Calculated properties

Compound & System & Method & Remark & Result \\
\hline
dried amorphous SiO2 substrate with exposed, strained silicon sites and 1.4 × 10¹⁴ free OH groups per cm² & Si atom (bonded to H and 3 N) of intact adsorbed SiH(NMe2)3, surface coverage 0.69 nm⁻² & r2SCAN ΔSCF on r2SCAN+rVV10 geometries & not checked against measurements; one small patch, and a learned potential made the glass; the surface is metastable, as it has a lower form; at best metastable, as a reacted form is lower & core-level Si 2p3/2 binding-energy shift (relative to Si bonded to H and 3 N in gaseous SiH(NMe2)3) 1.36 eV; initial-state part of the Si 2p3/2 shift (relative to Si bonded to H and 3 N in gaseous SiH(NMe2)3) 2.11 eV; final-state (screening) part of the Si 2p3/2 shift (relative to Si bonded to H and 3 N in gaseous SiH(NMe2)3) -0.75 eV \\
clean Al(111) surface & Si atom (bonded to H and 3 Cl, and to Al of the surface) of intact adsorbed SiHCl3, surface coverage 0.91 nm⁻² & r2SCAN ΔSCF on r2SCAN+rVV10 geometries & not checked against measurements; partly dissociated, with a bond stretched by over 18%; at best metastable, as a reacted form is lower & core-level Si 2p3/2 binding-energy shift (relative to Si bonded to H and 3 Cl in gaseous SiHCl3, after adding the adsorbate-free surface's work function) -4.55 eV; initial-state part of the Si 2p3/2 shift (relative to Si bonded to H and 3 Cl in gaseous SiHCl3, after adding the adsorbate-free surface's work function) -1.56 eV; final-state (screening) part of the Si 2p3/2 shift (relative to Si bonded to H and 3 Cl in gaseous SiHCl3, after adding the adsorbate-free surface's work function) -2.99 eV \\
clean (110) surface of InP & Si atom (in Cl5Si2; bonded to 3 Cl and Si) of reacted Si2Cl6 (split into Cl5Si2 (on P) and Cl (on In)), surface coverage 0.68 nm⁻² & HSE06 ΔSCF on r2SCAN+rVV10 geometries & not checked against measurements; other products may be lower & core-level Si 2p3/2 binding-energy shift (relative to Si bonded to 3 Cl and Si in gaseous Si2Cl6) -1.29 eV \\
hydroxylated (111)-oriented slab of bixbyite Y2O3 with 3.1 bridged OH groups per nm² & Si atom (in SiH3; bonded to 3 H, and to O of the surface) of the adsorbed product of the step O-H* + SiH3(NiPr2) → O-SiH3* + HNiPr2, surface coverage 0.52 nm⁻² & HSE06 ΔSCF on r2SCAN+rVV10 geometries & not checked against measurements; the product may have lower forms & core-level Si 2p3/2 binding-energy shift (relative to Si bonded to 3 H and N in gaseous SiH3(NiPr2)) -0.81 eV \\
adsorbate-free cubic-phase TaN(100) with structural distortion & Si atom (in ClSi; bonded to Cl, and to 2 N of the surface) of reacted SiCl2 (split into ClSi (on N and Ta) and Cl (on Ta)), surface coverage 0.65 nm⁻² & RPBE ΔSCF on r2SCAN+rVV10 geometries & not checked against measurements; the thin slab distorts; the surface is metastable, as it has a lower form; includes a rearrangement of the slab; the slab is probably too thin, so it may be 0.4 eV off; other products may be lower & core-level Si 2p3/2 binding-energy shift (relative to Si bonded to 2 Cl in gaseous SiCl2, after adding the adsorbate-free surface's work function) -5.42 eV \\
clean Pt(111) surface & Si atom (in SiH3; bonded to 3 H, and to Pt of the surface) of the adsorbed product of the step SiH4 → SiH3* + H*, surface coverage 0.94 nm⁻² & r2SCAN ΔSCF on r2SCAN+rVV10 geometries & not checked against measurements; the program warned about the relaxation's electronic state; the product may have lower forms & core-level Si 2p3/2 binding-energy shift (relative to Si bonded to 4 H in gaseous SiH4, after adding the adsorbate-free surface's work function) -2.32 eV; initial-state part of the Si 2p3/2 shift (relative to Si bonded to 4 H in gaseous SiH4, after adding the adsorbate-free surface's work function) 0.78 eV; final-state (screening) part of the Si 2p3/2 shift (relative to Si bonded to 4 H in gaseous SiH4, after adding the adsorbate-free surface's work function) -3.10 eV \\
hydroxylated monoclinic ZrO2(-111) surface (4.5 bridging OH/nm²) & Si atom (bonded to 2 Cl and Si, and to 2 O of the surface) of intact adsorbed Si2Cl6, surface coverage 0.75 nm⁻² & PBEsol ΔSCF on r2SCAN+rVV10 geometries & not checked against measurements; partly dissociated, with a bond stretched by over 18%; a bond of the surface opens & core-level Si 2p3/2 binding-energy shift (relative to Si bonded to 3 Cl and Si in gaseous Si2Cl6) -2.25 eV \\
bare Ge(100), with buckled dimers (p(2×2)) & Si atom (in Cl5Si2; bonded to 3 Cl and Si) of reacted Si2Cl6 (split into Cl5Si2 (on Ge) and Cl (on Ge)), coverage 0.78 per nm² & r2SCAN ΔSCF on r2SCAN+rVV10 geometries & not checked against measurements; other products may be lower & core-level Si 2p3/2 binding-energy shift (relative to Si bonded to 3 Cl and Si in gaseous Si2Cl6) -1.61 eV; initial-state part of the Si 2p3/2 shift (relative to Si bonded to 3 Cl and Si in gaseous Si2Cl6) -0.05 eV; final-state (screening) part of the Si 2p3/2 shift (relative to Si bonded to 3 Cl and Si in gaseous Si2Cl6) -1.56 eV \\
NH/TiN(111) (1 ML, bulk-continuation N sites) & Si atom (in SiH2; bonded to 2 H, and to 2 N of the surface) of reacted SiH2I2 (split into SiH2 (on N) and 2 × I (with no bond to the surface)), surface coverage 1.08 nm⁻² & PBEsol ΔSCF on r2SCAN+rVV10 geometries & not checked against measurements; an idealized termination; other products may be lower & core-level Si 2p3/2 binding-energy shift (relative to Si bonded to 2 H and 2 I in gaseous SiH2I2, after adding the adsorbate-free surface's work function) -4.64 eV \\
OH-terminated m-HfO2(-111) (terminal OH: 2.3 nm⁻², bridging OH: 2.3 nm⁻²) & Si atom (bonded to 4 Br, and to 2 O of the surface) of intact adsorbed SiBr4, surface coverage 0.76 nm⁻² & HSE06 ΔSCF on r2SCAN+rVV10 geometries & not checked against measurements; partly dissociated, with a bond stretched by over 18%; at best metastable, as a reacted form is lower & core-level Si 2p3/2 binding-energy shift (relative to Si bonded to 4 Br in gaseous SiBr4) -1.74 eV \\
hydroxylated α-Al2O3(0001) surface with 5.1 terminal and 5.1 bridging OH groups per nm² & Si atom (in C3H9Si; bonded to 3 C, and to O of the surface) of the adsorbed product of the step O-H* + SiMe3(NMe2) → O-SiMe3* + HNMe2, surface coverage 0.73 nm⁻² & PBEsol ΔSCF on r2SCAN+rVV10 geometries & not checked against measurements; the product may have lower forms & core-level Si 2p3/2 binding-energy shift (relative to Si bonded to N and 3 C in gaseous SiMe3(NMe2)) -0.21 eV \\
bare NiSi(010), in the setting Pnma, whose b is the shortest axis & Si atom (bonded to 4 O) of intact adsorbed Si(OEt)4, coverage 0.44 per nm² & RPBE ΔSCF on r2SCAN+rVV10 geometries & not checked against measurements; the thin slab distorts; the surface is metastable, as it has a lower form & core-level Si 2p3/2 binding-energy shift (relative to Si bonded to 4 O in gaseous Si(OEt)4, after adding the adsorbate-free surface's work function) 0.94 eV \\
bare Si0.5Ge0.5(100), with buckled dimers (p(2×2)) & Si atom (bonded to 3 C and Cl) of intact adsorbed SiMe3Cl, coverage 0.82 per nm² & r2SCAN ΔSCF on r2SCAN+rVV10 geometries & not checked against measurements; one random arrangement of the alloy; at best metastable, as a reacted form is lower & core-level Si 2p3/2 binding-energy shift (relative to Si bonded to 3 C and Cl in gaseous SiMe3Cl) -0.13 eV; initial-state part of the Si 2p3/2 shift (relative to Si bonded to 3 C and Cl in gaseous SiMe3Cl) 1.42 eV; final-state (screening) part of the Si 2p3/2 shift (relative to Si bonded to 3 C and Cl in gaseous SiMe3Cl) -1.55 eV \\
Si(111)-2×2 with adatoms plus rest atoms, clean & Si atom (in Cl3Si; bonded to 3 Cl, and to Si of the surface) of reacted SiCl4 (split into Cl3Si (on Si) and Cl (on Si)), surface coverage 0.65 nm⁻² & PBEsol ΔSCF on r2SCAN+rVV10 geometries & not checked against measurements; the real surface's full reconstruction is left out; other products may be lower & core-level Si 2p3/2 binding-energy shift (relative to Si bonded to 4 Cl in gaseous SiCl4) -2.87 eV \\
gaseous aminotrimethylsilane (SiMe3(NH2)) & Si atom (bonded to N and 3 C), gas phase, single molecule & CCSD(T) with a fixed core hole on r2SCAN+rVV10 geometries & - & core-level Si 2p3/2 binding-energy shift (relative to Si bonded to 4 H in gaseous SiH4) -1.07 eV \\
clean Ir(111) surface & Si atom (in a molecule with no bond to the surface; bonded to N and 3 C; one of 2 alike) of intact adsorbed SiMe3(NHSiMe3), surface coverage 0.98 nm⁻² & r2SCAN ΔSCF on r2SCAN+rVV10 geometries & not checked against measurements; at best metastable, as a reacted form is lower & core-level Si 2p3/2 binding-energy shift (relative to Si bonded to N and 3 C in gaseous SiMe3(NHSiMe3), after adding the adsorbate-free surface's work function) -0.61 eV; initial-state part of the Si 2p3/2 shift (relative to Si bonded to N and 3 C in gaseous SiMe3(NHSiMe3), after adding the adsorbate-free surface's work function) 0.83 eV; final-state (screening) part of the Si 2p3/2 shift (relative to Si bonded to N and 3 C in gaseous SiMe3(NHSiMe3), after adding the adsorbate-free surface's work function) -1.44 eV \\